cubic CeO2 (111) contacted by tetragonal HfH2 (101) by r2SCAN+rVV10 with HSE06 band edges (remark: this method failed a lab check: a barrier's change between two metals on one substrate) -> Schottky barrier to the conduction band 0.69 eV, Schottky barrier to the valence band 2.78 eV
bilayer with GeI2 on top of HfS3 by r2SCAN+rVV10 with HSE06 band edges (remark: this method failed a lab check: barrier for holes) -> barrier height for holes going from HfS3 to GeI2 -0.307 eV
Pna21 ZnSiN2(010) on Fd-3m C(100) by r2SCAN+rVV10 -> W_sep 4.62 J/m2, minimum distance across the interface d_min 1.51 angstrom, interface dipole potential step ΔV -1.68 eV
Ru (0001)/wolframite-structured ZnWO4 (010) stack by r2SCAN+rVV10 (remark: this method failed a lab check: a work of adhesion's change between two substrates) -> W_sep 1.43 J/m2, work of adhesion (capped at twice the metal surface energy) 1.43 J/m2, contact angle 124 degrees